First-principles data

With r2SCAN, we obtain for Cd2OS (P3m1, No. 156) an interband ε_2 at 0.5 eV of 1.9, an interband ε_2 at 0.75 eV of 1.4, an interband ε_2 at 1 eV of 1.5, an interband ε_2 at 1.25 eV of 1.6, an interband ε_2 at 1.5 eV of 1.5 and an interband ε_2 at 2 eV of 1.7.
Calculations on BaMg6Zn2 (P4/mmm, No. 123) with r2SCAN yield an interband ε_2 at 3 eV of 4.2 and an interband ε_2 at 5 eV of 1.4.
Calculations on ordered Hf0.5Zr0.5AsS (Imm2, No. 44) with r2SCAN yield an interband ε_2 at 3 eV of 13 and an interband ε_2 at 5 eV of 11.
With r2SCAN, we obtain for Ta3Nb4Ni6 (R-3m, No. 166) an interband ε_2 at 3 eV of 19 and an interband ε_2 at 5 eV of 12.
With r2SCAN, we obtain for Zr2Pd9Ga (P4/mmm, No. 123) an interband ε_2 at 3 eV of 18 and an interband ε_2 at 5 eV of 8.3.
Calculations on La2RhGe2 (C2/m, No. 12) with r2SCAN yield an interband ε_2 at 0.5 eV of 38, an interband ε_2 at 0.75 eV of 32, an interband ε_2 at 1 eV of 24, an interband ε_2 at 1.25 eV of 21, an interband ε_2 at 1.5 eV of 20 and an interband ε_2 at 2 eV of 16.
Calculations on Y2NiRu (Fm-3m) with r2SCAN yield an interband ε_2 at 3 eV of 13 and an interband ε_2 at 5 eV of 8.9.
With r²SCAN+rVV10, we obtain for Cs2Mo3As3 (P-6m2) an interband ε_2 at 0.5 eV of 6.4, an interband ε_2 at 0.75 eV of 2.4, an interband ε_2 at 1 eV of 2.6, an interband ε_2 at 1.25 eV of 6.6, an interband ε_2 at 1.5 eV of 6.7 and an interband ε_2 at 2 eV of 12.
With r2SCAN, we obtain for VRh4Zn3 (R-3m, No. 166) an interband ε_2 at 0.5 eV of 66, an interband ε_2 at 0.75 eV of 44, an interband ε_2 at 1 eV of 27, an interband ε_2 at 1.25 eV of 22, an interband ε_2 at 1.5 eV of 27 and an interband ε_2 at 2 eV of 44.
With r2SCAN, we obtain for Sc4NiPt2Ag (R-3m, No. 166) an interband ε_2 at 0.5 eV of 88, an interband ε_2 at 0.75 eV of 38, an interband ε_2 at 1 eV of 15, an interband ε_2 at 1.25 eV of 8.7, an interband ε_2 at 1.5 eV of 7.0 and an interband ε_2 at 2 eV of 6.6.
Calculations on TbMgCo4 (F-43m, No. 216) with r2SCAN yield an interband ε_2 at 3 eV of 10 and an interband ε_2 at 5 eV of 8.3.
Calculations on Mg3PdAg (Cmcm, No. 63) with r2SCAN yield an interband ε_2 at 3 eV of 7.3 and an interband ε_2 at 5 eV of 2.4.
With r2SCAN, we obtain for La3NiAg (C2/m, No. 12) an interband ε_2 at 3 eV of 11 and an interband ε_2 at 5 eV of 5.5.
With r2SCAN, we obtain for BaAg4Ge (Cmcm, No. 63) an interband ε_2 at 3 eV of 7.2 and an interband ε_2 at 5 eV of 4.5.
Calculations on Mg2Pd3Zn2 (Cmmm, No. 65) with r2SCAN yield an interband ε_2 at 0.5 eV of 74, an interband ε_2 at 0.75 eV of 45, an interband ε_2 at 1 eV of 24, an interband ε_2 at 1.25 eV of 16, an interband ε_2 at 1.5 eV of 13 and an interband ε_2 at 2 eV of 9.9.
With r2SCAN, we obtain for Mg2RhHg2 (I4/mmm, No. 139) an interband ε_2 at 3 eV of 11 and an interband ε_2 at 5 eV of 3.8.
With r2SCAN, we obtain for CaIrGe (P4/nmm, No. 129) an interband ε_2 at 0.5 eV of 10, an interband ε_2 at 0.75 eV of 3.3, an interband ε_2 at 1 eV of 6.8, an interband ε_2 at 1.25 eV of 16, an interband ε_2 at 1.5 eV of 21 and an interband ε_2 at 2 eV of 15.
With r2SCAN, we obtain for Ca5Ga5Sn (P-6m2, No. 187) an interband ε_2 at 3 eV of 12 and an interband ε_2 at 5 eV of 6.4.
With r2SCAN, we obtain for Ca3Mg4Pt4 (Immm) an interband ε_2 at 3 eV of 9.8 and an interband ε_2 at 5 eV of 3.7.
Calculations on MnFeSi4 (P4/mmm) with r2SCAN yield an interband ε_2 at 0.5 eV of 26, an interband ε_2 at 0.75 eV of 16, an interband ε_2 at 1 eV of 11, an interband ε_2 at 1.25 eV of 9.2, an interband ε_2 at 1.5 eV of 8.5 and an interband ε_2 at 2 eV of 14.
With r2SCAN, we obtain for YTiZn4 (F-43m) an interband ε_2 at 0.5 eV of 51, an interband ε_2 at 0.75 eV of 49, an interband ε_2 at 1 eV of 29, an interband ε_2 at 1.25 eV of 28, an interband ε_2 at 1.5 eV of 24 and an interband ε_2 at 2 eV of 13.
With r2SCAN, we obtain for LaMg2In2 (I4/mmm, No. 139) an interband ε_2 at 0.5 eV of 43, an interband ε_2 at 0.75 eV of 46, an interband ε_2 at 1 eV of 34, an interband ε_2 at 1.25 eV of 33, an interband ε_2 at 1.5 eV of 23 and an interband ε_2 at 2 eV of 20.
With r²SCAN+rVV10, we obtain for IrBi3 (Im-3) an interband ε_2 at 0.5 eV of 8.6, an interband ε_2 at 0.75 eV of 11, an interband ε_2 at 1 eV of 29, an interband ε_2 at 1.25 eV of 31, an interband ε_2 at 1.5 eV of 35 and an interband ε_2 at 2 eV of 34.
Calculations on Y2RhAl3 (R-3m) with r2SCAN yield an interband ε_2 at 0.5 eV of 61, an interband ε_2 at 0.75 eV of 57, an interband ε_2 at 1 eV of 46, an interband ε_2 at 1.25 eV of 30, an interband ε_2 at 1.5 eV of 25 and an interband ε_2 at 2 eV of 14.